Calculated properties

1. α-quartz SiO$_2$ (space group P3$_2$21, no. 154), S–Na complex (S$_\text{O}$–Na$_\text{i}$), charge 0, spin 1/2, about C1 symmetry, nucleus: Na with 5 O at 2.17 to 2.59 Å and 1 S at 2.69 Å, part of the defect, 2.85 Å from the atom with the most spin: HSE06 ²³Na NQCC -5.14 MHz, η 0.64, spin density integrated over the atom's Voronoi cell 0.002 electrons, N$_s$↑ − N$_s$↓ in the atom's PAW sphere 0.001 electrons